crystal, space group, theory, "near-Fermi-level density of states (DOS, window half-width ≈ 0.2 eV) [states/eV per atom]", average band velocity magnitude at EF [10⁵ m/s], degree of spin polarisation around EF [%], largest on-site spin moment [μ_B]
KTiS2, R-3m, LDA (VWN), 0.771, 2.392, 14.73, 0.246